3C-SiC in F-43m, W on Si's site, charge +1, 1 unpaired electron by HSE06 (remark: from a small supercell, whose images affect the defect strongly) → distance from W to C (the 4 nearest C) 1.98 Å